Computed values

formula  symmetry  theory  bulk elastic modulus [GPa]
intermetallic IrPt4  I4/m  HSE06  300
Ta2ZrV2N5  P3m1  PET-OMAD-S (machine-learned potential)  293
Bi3O4I  P4/mmm  LDA  74
silver bismuth tungstate  P-1  HSE06  90
Ti3WPt2  P4/mmm  PBEsol  208
Ga2Al3As4Bi  R3m  PBEsol  62
ordered GaAlTe0.5Se2.5  Cm  rVV10  36
ordered Mg0.4Cd0.6S0.8Te0.2  R3m  MACE-MPA-0 (machine-learned potential)  46
intermetallic ScRhPt2  P4/mmm  PBEsol  224
Mo3S5Se  Cm  rVV10  52
PbTlTeCl  R3m  PBEsol  29
RbLi2P (rubidium lithium phosphide)  R-3m  PET-MAD-S 1.6 (machine-learned potential)  23
Zr2PdAl3  R-3m  PET-OMat-S (machine-learned potential)  120
intermetallic Ni4AuGa3  P4/mmm  SevenNet-l3i5 (machine-learned potential)  154
ordered MgSe0.5Te0.5  P4/mmm  N12  55
InBiCl6  P312  vdW-DF-cx  11